Computed values

trigonal TiNb3S5Se3 (P3m1) by rVV10 → elastic constant C33 53.36 GPa, elastic constant C44 8.21 GPa, νH 0.279